DFT results

[PET-OMat-S (machine-learned potential)] TaW5N6 [Pm], +1.6% biaxial strain in (001), no Poisson relaxation: energy difference ΔE with respect to the unstrained lattice = 12.85 meV atom⁻¹, average in-plane stress (σxx + σyy)/2 (tensile > 0) = 11.78 GPa